Simulation summary

With r²SCAN+U and HSE06, we obtain for VBiSbO6 [#15] a wavenumber of the most intense infrared band of 391 cm^-1, an IIR of the strongest band of 1619 km/mol, a total infrared absorption intensity of 12093 km/mol and a frequency of the highest polar LO mode of 747 cm^-1.

Calculations on V5Rb3O14 [#157] with r2SCAN yield a wavenumber of the most intense infrared band of 657 cm^-1, an IIR of the strongest band of 8654 km/mol, a total infrared absorption intensity of 31057 km/mol and a frequency of the highest polar LO mode of 1055 cm^-1.

With r²SCAN and HSE06, we obtain for CrSc3S6 [#148] a wavenumber of the most intense infrared band of 281 cm^-1, an IIR of the strongest band of 1696 km/mol, a total infrared absorption intensity of 7546 km/mol and a frequency of the highest polar LO mode of 409 cm^-1.

Calculations on ZrZnCu2S4 [#121] with r2SCAN yield a wavenumber of the most intense infrared band of 354 cm^-1, an IIR of the strongest band of 1012 km/mol, a total infrared absorption intensity of 2307 km/mol and a frequency of the highest polar LO mode of 392 cm^-1.

Calculations on Cs2LiNdB2O6 [#57] with r2SCAN yield a wavenumber of the most intense infrared band of 1255 cm^-1, an IIR of the strongest band of 1215 km/mol, a total infrared absorption intensity of 7000 km/mol and a frequency of the highest polar LO mode of 1358 cm^-1.

With r²SCAN+U and HSE06, we obtain for VY2O5 [#15] a wavenumber of the most intense infrared band of 509 cm^-1, an IIR of the strongest band of 1132 km/mol, a total infrared absorption intensity of 8066 km/mol and a frequency of the highest polar LO mode of 880 cm^-1.

With r²SCAN+rVV10 and r²SCAN, we obtain for Sr5P3F [#193] a wavenumber of the most intense infrared band of 221 cm^-1, an IIR of the strongest band of 2333 km/mol, a total infrared absorption intensity of 4388 km/mol and a frequency of the highest polar LO mode of 311 cm^-1.

Calculations on AgLa5Se8 [#82] with r²SCAN+rVV10 and r²SCAN yield a wavenumber of the most intense infrared band of 131 cm^-1, an IIR of the strongest band of 894 km/mol, a total infrared absorption intensity of 4327 km/mol and a frequency of the highest polar LO mode of 209 cm^-1.

With r²SCAN+U+rVV10 and HSE06, we obtain for FeMnS2 [#115] a wavenumber of the most intense infrared band of 264 cm^-1, an IIR of the strongest band of 873 km/mol, a total infrared absorption intensity of 1219 km/mol and a frequency of the highest polar LO mode of 352 cm^-1.

Calculations on VSrHO2 [#123] with r²SCAN and HSE06 yield a wavenumber of the most intense infrared band of 1426 cm^-1, an IIR of the strongest band of 4086 km/mol, a total infrared absorption intensity of 8915 km/mol and a frequency of the highest polar LO mode of 1676 cm^-1.

With r2SCAN, we obtain for praseodymium oxyselenide [#164] a wavenumber of the most intense infrared band of 327 cm^-1, an IIR of the strongest band of 2154 km/mol, a total infrared absorption intensity of 3776 km/mol and a frequency of the highest polar LO mode of 527 cm^-1.

Calculations on CsMn(CN)3 [Fm-3m] with r²SCAN+U and HSE06 yield a wavenumber of the most intense infrared band of 2034 cm^-1, an IIR of the strongest band of 3844 km/mol, a total infrared absorption intensity of 11839 km/mol and a frequency of the highest polar LO mode of 2111 cm^-1.

Calculations on V2BiYO8 [#119] with r2SCAN yield a wavenumber of the most intense infrared band of 761 cm^-1, an IIR of the strongest band of 6238 km/mol, a total infrared absorption intensity of 14143 km/mol and a frequency of the highest polar LO mode of 947 cm^-1.

Calculations on TaInSrO5 [#15] with r2SCAN yield a wavenumber of the most intense infrared band of 505 cm^-1, an IIR of the strongest band of 1647 km/mol, a total infrared absorption intensity of 9038 km/mol and a frequency of the highest polar LO mode of 774 cm^-1.

Calculations on BP3N6 [#14] with r2SCAN yield a wavenumber of the most intense infrared band of 1291 cm^-1, an IIR of the strongest band of 1316 km/mol, a total infrared absorption intensity of 14010 km/mol and a frequency of the highest polar LO mode of 1403 cm^-1.

Calculations on aluminum tetraoxycarbide [#36] with r2SCAN yield a wavenumber of the most intense infrared band of 661 cm^-1, an IIR of the strongest band of 1082 km/mol, a total infrared absorption intensity of 6956 km/mol and a frequency of the highest polar LO mode of 954 cm^-1.

Calculations on Cu2BaSiS4 [#23] with r2SCAN yield a wavenumber of the most intense infrared band of 493 cm^-1, an IIR of the strongest band of 643 km/mol, a total infrared absorption intensity of 2227 km/mol and a frequency of the highest polar LO mode of 526 cm^-1.

With r²SCAN+U and HSE06, we obtain for Fe4O3F5 [#63] a wavenumber of the most intense infrared band of 558 cm^-1, an IIR of the strongest band of 2069 km/mol, a total infrared absorption intensity of 8265 km/mol and a frequency of the highest polar LO mode of 766 cm^-1.

With r²SCAN+U and HSE06, we obtain for chromium(III) sulfate [#148] a wavenumber of the most intense infrared band of 1090 cm^-1, an IIR of the strongest band of 5547 km/mol, a total infrared absorption intensity of 17182 km/mol and a frequency of the highest polar LO mode of 1297 cm^-1.

Calculations on Au2HgF8 [#124] with r2SCAN yield a wavenumber of the most intense infrared band of 566 cm^-1, an IIR of the strongest band of 748 km/mol, a total infrared absorption intensity of 2103 km/mol and a frequency of the highest polar LO mode of 625 cm^-1.

Calculations on monoclinic sodium yttrium chloride with r²SCAN+rVV10 and r²SCAN yield a wavenumber of the most intense infrared band of 256 cm^-1, an IIR of the strongest band of 277 km/mol, a total infrared absorption intensity of 1659 km/mol and a frequency of the highest polar LO mode of 318 cm^-1.

Calculations on SnMgLa2O6 [#14] with r2SCAN yield a wavenumber of the most intense infrared band of 358 cm^-1, an IIR of the strongest band of 1266 km/mol, a total infrared absorption intensity of 8072 km/mol and a frequency of the highest polar LO mode of 652 cm^-1.

With r²SCAN and HSE06, we obtain for Ga2CuCaBa2F14 [#15] a wavenumber of the most intense infrared band of 491 cm^-1, an IIR of the strongest band of 470 km/mol, a total infrared absorption intensity of 4636 km/mol and a frequency of the highest polar LO mode of 588 cm^-1.

Calculations on Y2TeS2 [Immm] with r²SCAN+rVV10 and r²SCAN yield a wavenumber of the most intense infrared band of 262 cm^-1, an IIR of the strongest band of 1055 km/mol, a total infrared absorption intensity of 2561 km/mol and a frequency of the highest polar LO mode of 367 cm^-1.

Calculations on LiNi(SO4)F [P-1] with r²SCAN+U and HSE06 yield a wavenumber of the most intense infrared band of 1144 cm^-1, an IIR of the strongest band of 964 km/mol, a total infrared absorption intensity of 4279 km/mol and a frequency of the highest polar LO mode of 1245 cm^-1.

Calculations on Ru3Ba4O10 [#64] with PBEsol+U yield a wavenumber of the most intense infrared band of 632 cm^-1, an IIR of the strongest band of 14803 km/mol, a total infrared absorption intensity of 42934 km/mol and a frequency of the highest polar LO mode of 745 cm^-1.

Calculations on Sc(HCO2)3 [R-3c] with r²SCAN+rVV10 and r²SCAN yield a wavenumber of the most intense infrared band of 1554 cm^-1, an IIR of the strongest band of 4949 km/mol, a total infrared absorption intensity of 9536 km/mol and a frequency of the highest polar LO mode of 3062 cm^-1.

With r2SCAN, we obtain for ZrPO4F [#15] a wavenumber of the most intense infrared band of 1023 cm^-1, an IIR of the strongest band of 2183 km/mol, a total infrared absorption intensity of 7947 km/mol and a frequency of the highest polar LO mode of 1211 cm^-1.

Calculations on potassium fluoroselenite [#11] with r2SCAN yield a wavenumber of the most intense infrared band of 864 cm^-1, an IIR of the strongest band of 505 km/mol, a total infrared absorption intensity of 1350 km/mol and a frequency of the highest polar LO mode of 926 cm^-1.

With r2SCAN, we obtain for Sn2PtFeTa2 [#122] a wavenumber of the most intense infrared band of 280 cm^-1, an IIR of the strongest band of 1364 km/mol, a total infrared absorption intensity of 3848 km/mol and a frequency of the highest polar LO mode of 318 cm^-1.

Calculations on K2Ca(SO4)2·H2O [#11] with r2SCAN yield a wavenumber of the most intense infrared band of 3466 cm^-1, an IIR of the strongest band of 2262 km/mol, a total infrared absorption intensity of 9785 km/mol and a frequency of the highest polar LO mode of 3500 cm^-1.

With r²SCAN+rVV10 and r²SCAN, we obtain for CaSb4Te7 [#164] a wavenumber of the most intense infrared band of 62 cm^-1, an IIR of the strongest band of 3397 km/mol, a total infrared absorption intensity of 8268 km/mol and a frequency of the highest polar LO mode of 228 cm^-1.